DFT results

1. ZrO2 in the amorphous state, one H2 molecule, guest in the most stable position of one cell, its centre 2.15 Å from the nearest atom of the empty glass, nearest guest–host pair H–O at 1.98 Å: r2SCAN on r2SCAN+rVV10 geometries (remark: not checked against measurements; a learned potential made the glass; for the intact gas, which may also react with the glass) solution energy (from the free gas, negative if bound) 0.46 eV
2. the reaction cyclo[CH(Si)CHCHCHCH]* → (Cp)* + Si* on Si-terminated C54-TiSi2(111): rev-vdW-DF2 (remark: the surface itself rearranges) Si-C distance in the transition state (breaking bond) 2.40 Å, magnitude of the transition state's imaginary frequency (rigid slab) 65 cm-1, net Bader charge on the adsorbate in the transition state -0.45 e, zero-point correction to the forward barrier -0.03 eV
3. NH2/NH-terminated amorphous Si3N4 (4.3 NH2/nm², 4.3 NH/nm²), (cyclopentadienyl)tris(dimethylamido)hafnium adsorbed on a full inhibitor layer of trichloro(propyl)silane (bound by Si(nPr)Cl3 + H* → SiC3H7Cl2* + HCl; 2.6 per nm²), 1.16 nm² supercell, gas pressure 10 Pa: transition-state theory on HSE06-D3(BJ)//r2SCAN+rVV10 (remark: not checked against measurements; one patch of a glass that a learned potential made; the slab has a lower form; with estimated vibrations) log10 of the equilibrium fractional coverage by the intact molecule, ignoring reactions (250 °C) -8.2
4. the reaction SiF2I* → SiFI* + F* on Si-terminated PtSi(011) (axes b < a < c): rev-vdW-DF2 F-Si distance in the transition state (breaking bond) 2.10 Å, magnitude of the transition state's imaginary frequency (rigid slab) 60 cm-1, net Bader charge on the adsorbate in the transition state -0.29 e, zero-point correction to the forward barrier -0.03 eV
5. amorphous SiO2 with 4.1 Si-CH3 per nm², N atom (in a molecule with no bond to the surface; bonded to 2 C) of intact adsorbed 1,2,4-triazole, coverage 0.69 per nm²: PBEsol ΔSCF on r2SCAN+rVV10 geometries (remark: its lab check passed, but had no case like this; one small patch, and a learned potential made the glass) core-level N 1s binding energy (from the vacuum level of the adsorbate-free surface, calibrated to one measured line) 403.45 eV
6. gas-phase dissociation HfCp(OH) → HfCp + OH: PBE0-D3(BJ)//ωB97X-D3(BJ) (remark: not checked against measurements) bond dissociation energy at 0 K 5.61 eV
7. tetragonal (P42/nmc) Hf0.5Zr0.5O2 co-doped with La on 3.12% and Ga on 3.12% of the cation sites, with compensating vacancies on 1.56% of the O sites, σ = 0, single SQS configuration, Hf15Zr15LaGaO63: LDA (remark: not checked against measurements) shortest edge of the pseudocubic cell 5.046 Å, middle edge of the pseudocubic cell 5.046 Å, longest edge of the pseudocubic cell 5.078 Å
8. amorphous indium zinc oxide with an atomic In:Zn ratio of 1:2, O atom (neighbours Zn at 1.92 Å (which has 4 O), In at 2.06 Å (4 O), In at 2.16 Å (6 O), Zn at 2.22 Å (5 O); 2.39 Å from the defect) at interstitial H (charge 0; as H on metal; nearest metals Zn at 1.7 Å, In at 2.0 Å, Zn at 2.3 Å, In at 2.8 Å and In at 2.9 Å): r²SCAN (remark: a learned potential made the glass; the structure isn't a minimum in HSE06; this form is never the stable one in HSE06) net s spin on the atom (in its PAW sphere) 0.003 electrons, net p spin on the atom (in its PAW sphere) 0.101 electrons
9. gas-phase reaction InCl2(OEt) → InCl2 + OEt: r2SCAN-D4//PBE0-D3(BJ) (remark: not checked against measurements) bond dissociation enthalpy at 298 K 260.5 kJ/mol
10. InGaZnO4 in the amorphous state, In atom (bonded to 5 O; to 4 O without the defect; 2.42 Å from the defect) at interstitial H (charge -1; as a hydroxyl; nearest metals In at 2.4 Å, Zn at 2.5 Å, Ga at 2.6 Å, Zn at 2.9 Å and In at 3.0 Å): HSE06 on r2SCAN geometries (remark: such values missed their lab check, which had only other elements; a learned potential made the glass; the structure isn't a minimum in HSE06; it may ionize in a larger cell; metals trap two of the electrons, and in HSE06 such forms are almost never as stable as charge +1) quadrupole coupling C_Q of ¹¹⁵In -326 MHz
11. amorphous indium zinc oxide with an atomic In:Zn ratio of 1:3, Zn atom (bonded to 4 O; to 5 O without the defect; 2.19 Å from the defect) at interstitial H (charge -1; as a hydroxyl; nearest metals Zn at 2.2 Å, Zn at 2.4 Å, Zn at 2.4 Å, In at 2.6 Å and Zn at 2.7 Å): r²SCAN (remark: such values missed their lab check; a learned potential made the glass; it may ionize in a larger cell; metals trap two of the electrons, and in HSE06 such forms are almost never as stable as charge +1; includes a lasting rearrangement of the glass) quadrupole coupling C_Q of ⁶⁷Zn 14.3 MHz, field-gradient asymmetry η 0.82
12. HfSiO4 in the amorphous state, one H2 molecule, guest in the most stable position of one cell, its centre 2.73 Å from the nearest atom of the empty glass, nearest guest–host pair H–O at 2.54 Å: r2SCAN+rVV10 (remark: not checked against measurements; a learned potential made the glass) solution energy (from the free gas, negative if bound) -0.21 eV, zero-point correction to the solution energy 0.08 eV